With TM, we obtain for the (100) MoAl<sub>4</sub> surface [I4/m] (16.4-Å-thick slab) a density of states within about 0.2 eV of the Fermi level of 0.534 states/eV per atom.
With r²SCAN, we obtain for a (110) slab of MgLaNiAl (roughly 8 angstroms thick, using the ordered phase's crystallographic axes, outermost aluminum atoms replaced by indium) a density of states within about 0.2 eV of the Fermi level of 0.761 states/eV per atom.
Calculations on Pt2PdGe4 [R-3m] with GGA-PBEsol yield a density of states within about 0.2 eV of the Fermi level of 0.339 states/eV per atom.
Calculations on the (110) Hf<sub>2</sub>NbAg surface [P4/mmm] (7.1-Å-thick slab) with r2SCAN+D3(BJ)+SOC (remark: doubtful) yield a density of states within about 0.2 eV of the Fermi level of 1.294 states/eV per atom.
With PBEsol+SOC, we obtain for Er (erbium) [P6<sub>3</sub>/mmc] a density of states within about 0.2 eV of the Fermi level of 7.015 states/eV per atom, a largest spin moment on one atom of 2.244 μB and a largest orbital moment on one atom, in size of 3.615 μB. Experiment gives it an ordered moment of 9 μB (hcp, for Er, neutron diffraction).
Calculations on a (10-10) film of Ca3PtAl3Sn2 (about 12 Å thick (on the ordered crystal's own axes)) with mBEEF yield a density of states within about 0.2 eV of the Fermi level of 0.457 states/eV per atom.
Calculations on the (101) Pd<sub>2</sub>Au<sub>2</sub>Al surface [I4/mmm] (8.6-Å-thick slab) with HSE yield a density of states within about 0.2 eV of the Fermi level of 0.253 states/eV per atom.
Calculations on the (11-20) SrSn<sub>2</sub>Ge<sub>2</sub> surface [P-3m1] (9.6-Å-thick slab) with r²SCAN yield a density of states within about 0.2 eV of the Fermi level of 0.533 states/eV per atom.